DFT results

Q: What does RPA+rSE@PBEsol//r2SCAN+rVV10 give for bare m-HfO2(-111) with adsorbed SiH4 (adsorbed without dissociation, 0.76/nm²) (remark: not checked against measurements; at best metastable, as a reacted form is lower in r2SCAN+rVV10)?
A: The binding energy to the surface (negative if bound) is -0.72 eV.

Q: What does r2SCAN-D4//ωB97X-D3(BJ) give for the ionizing collision of an electron with a free CHF2CHF molecule producing CHF2CH + F⁺ + 2e (parent molecule: 1,2,2-trifluoroethyl radical) (remark: not checked against measurements)?
A: The thermochemical threshold at 0 K is 22.64 eV.

Task: estimate the rev-vdW-DF2//r2SCAN+rVV10 result for the reaction MoO2Cl2 → MoO2Cl* + Cl* at a full inhibitor layer of bis(dimethylamino)dimethylsilane (bound by SiMe2(NMe2)2 → SiC6H17N2* + ½ H2; 1.9 per nm²) on bare Ru(0001) (1.57 nm² cell) (remark: not checked against measurements; the inhibitors move aside, over an unknown barrier).
Answer: energy of the adsorbed products relative to the separated reactants -2.32 eV

Q: What does PBEsol ΔSCF on r2SCAN+rVV10 geometries give for a C atom (in a molecule with no bond to the surface; bonded to H, O and 2 C) of intact adsorbed iPrOH on amorphous SiO2 with 4.1 OH groups/nm² (coverage 0.69 × 10¹⁴ cm⁻²) (remark: its lab check passed, but had no case like this; one small patch, and a learned potential made the glass; the surface is metastable, as it has a lower form)?
A: The BE(C 1s) relative to E_vac of the surface prior to adsorption (single-line experimental calibration) is 292.05 eV.

Task: estimate the r2SCAN-D4//ωB97X-D3(BJ) result for the gas-phase dissociative electron attachment e⁻ + OsCp2 → OsCp + Cp⁻ (remark: not checked against measurements; a structure keeps a stray imaginary mode).
Answer: thermochemical threshold at 0 K 4.80 eV

Q: What does LAK on r2SCAN geometries give for an In atom (bonded to 5 O at 2.12 to 2.17 Å) in amorphous mixed oxide of indium, gallium and zinc in the atomic proportions 3:1:1 (quenched structure 1, no defects) (remark: such values missed their lab check, which had only other elements; a learned potential made the glass; the sign means little, as η is near 1)?
A: The quadrupole coupling constant C_Q of ¹¹⁵In is -143 MHz.

Q: What does HSE06 on r2SCAN geometries give for an O atom (bonded to 1 In, 1 Ga and 1 Zn; 2.99 Å from the defect) at interstitial H (charge -1; as a hydroxyl; nearest metals Ga at 2.3 Å, Zn at 2.4 Å, Zn at 2.7 Å, Ga at 2.8 Å and In at 2.9 Å) in low-density amorphous structure of InGaZnO4 at 5.53 grams per cubic centimetre (remark: such values missed their lab check; a learned potential made the glass; metals trap two of the electrons, and in HSE06 such forms are almost never as stable as charge +1)?
A: The ¹⁷O quadrupole coupling constant (C_Q) is 5.79 MHz.

Task: estimate the r2SCAN+rVV10 result for an inhibitor layer of ethanol (bound by EtOH → C2H5O* + H*, opening a bond of the surface) on Si(100)-2×1:H, with a single H on every dimer atom (in-plane cell area 1.18 nm², areal density of 0.8 molecules/nm²) (remark: this layer may not form).
Answer: vacuum-aligned highest occupied level of the slab -4.96 eV and conduction-band edge of the slab with respect to the vacuum level -3.24 eV

Q: What does scalar-relativistic r2SCAN give for a neutral N atom interacting with a neutral Co atom in vacuum (for the lowest-energy unrestricted determinant found)?
A: The ⟨S**2⟩ at r = 0.4 Å is 2.06, the ⟨S**2⟩ at r = 0.45 Å is 2.41, the ⟨S**2⟩ at r = 0.5 Å is 2.00, the ⟨S**2⟩ at r = 0.6 Å is 2.00, the ⟨S**2⟩ at r = 0.7 Å is 2.00 and the ⟨S**2⟩ at r = 0.8 Å is 2.00.

Q: What does CCSD(T)//PBE0-D3(BJ) give for the gas-phase reaction CrO → Cr + O (remark: not checked against measurements; a large T1 diagnostic)?
A: The DH_298 (bond dissociation enthalpy) is 452.2 kJ/mol.

Q: What does rev-vdW-DF2 with HSE06 band edges give for N on F's site in CaF2 in Fm-3m (with the pure elements as reservoirs) (remark: not checked against measurements)?
A: The formation energy (EF = Eg/2) is 8.81 eV and the thermodynamically stable charge state at EF = E_VBM + Eg/2 is 0.00 e.

Task: estimate the ωB97M-V with measured sublimation enthalpies and rev-vdW-DF2's formation energy of the solid result for the reaction TiI4(g) + 4 SiH2I2(g) → TiSi2(s) + 2 SiI2(g) + 8 HI(g), per TiI4 consumed (remark: this method missed its lab check).
Answer: ΔH_rxn(298 K) 6.44 eV

Q: What does r2SCAN+rVV10 give for the etch step (*Ge)2GeCl2 + HCl(g) → (*Ge)GeCl3 + *GeH (HCl breaking the Ge-Ge back bond; once the site has reacted with 1 HCl) on (2×1)-reconstructed Ge(100) carrying one Cl on every dimer atom (surface area of 1.28 nm² per cell) (remark: includes the strain of a crowded layer)?
A: The germanium-chlorine distance in the transition-state geometry, for the bond that forms is 2.51 Å, the germanium-hydrogen distance in the transition-state geometry, for the bond that forms is 2.07 Å, the chlorine-hydrogen distance in the transition-state geometry, for the bond that breaks is 1.37 Å, the Ge···Ge separation in the transition state, a bond that is broken is 3.35 Å and the lower bound on the imaginary frequency of the transition state is 233 cm-1.

Q: What does ωB97M-V/SMD//B3LYP-D4 give for the aqueous cleavage of the Si-O bond of Si(OH)3-OSi(OH)3 (a cluster model of SiO2) by two HF (3 further explicit waters, etchant at 1 mol/L, its parts already together, associative path) (remark: this method missed its lab check)?
A: The ΔG‡(25 °C, largest rise from reactants or any earlier minimum) is 50.6 kJ/mol and the per-bond log10 TST rate (rate in s⁻¹) for 1 M preassociated etchant at T = 25 °C is 3.9.

Task: estimate the rev-vdW-DF2 result for the reaction C2H4* → CH2CH* + H* on Co(0001) (remark: this method missed its lab check).
Answer: transition-state energy relative to the adsorbed reactant 0.52 eV and ETS − E(gas-phase reactant) -0.63 eV

Task: estimate the CCSD(T)//ωB97X-D3(BJ) result for e + Ti(O)H → H + TiO+ + 2e (dissociative ionization, gas phase) (remark: not checked against measurements; some of this molecule's thresholds have a large triples correction).
Answer: thermochemical threshold at 0 K 9.39 eV